Computed values

## Ir deposition on an Ir(111) substrate by thermal ALD with sequential exposures to IrH(CO)4 and then N2O, doses: 10 Pa for 2 s then 100 Pa for 10 s, with 5 s purges
a mean-field microkinetic model on r2SCAN+rVV10//rev-vdW-DF2 (worse than guessing on published processes) results
remark: this model missed its lab check; the model has no sink for the precursor's carbon, so any that stays limits growth; no sign that the precursor is stable
highest temperature of the ALD window (scanned from 50 to 400 °C): 75 °C